Simulation summary

Compound  Symmetry  Case  Theory  Strain energy E_s [meV/atom]  Average in-plane normal stress (+ tensile, − compressive) [GPa]
Sn2PtS3Se3  Cm  -1% biaxial strain in the (001) plane  r²SCAN+rVV10  2.374  -1.657
BaGeO3  R-3  -0.5% biaxial strain in the (11-20) plane  PET-MAD-S 1.6 (machine-learned potential)  0.373  -0.893